Simulation summary

When Ca2SBr2 (No. 166) is calculated with r²SCAN+rVV10, the electron density of states mass is 4.0 m_e, the effective density of conduction states at 300 K is 2e+20 per cm³, the distance to the next conduction band is 1.61 eV, the hole mass is 1.2 m_e, the hole density of states mass is 1.4 m_e and the effective density of valence states at 300 K is 4.3e+19 per cm³. When SmYBr3 (No. 12) is calculated with r²SCAN+rVV10, the electron density of states mass is 4.5 m_e, the effective density of conduction states at 300 K is 2.4e+20 per cm³, the distance to the next conduction band is 0.01 eV, the hole mass is 3.3 m_e, the hole density of states mass is 6.9 m_e and the effective density of valence states at 300 K is 4.5e+20 per cm³.